Simulation summary

We ran PET-OMAD-S (machine-learned potential) on Li₂ClF (No. 123) and found that its excess enthalpy over a mechanical mixture of Fm3̄m LiF and Fm3̄m LiCl is 170.6 meV per atom.
We ran MACE-MPA-0 (machine-learned potential) on Li₄ClF₃ (No. 221) (remark: doubtful: the cell and its end members may not have kept one structure) and found that its excess enthalpy over a mechanical mixture of Fm3̄m LiF and Fm3̄m LiCl is 157.2 meV per atom.
We ran PBEsol on Li₄Cl₃F (No. 221) (remark: doubtful: the cell and its end members may not have kept one structure) and found that its excess enthalpy over a mechanical mixture of Fm3̄m LiF and Fm3̄m LiCl is 107.8 meV per atom.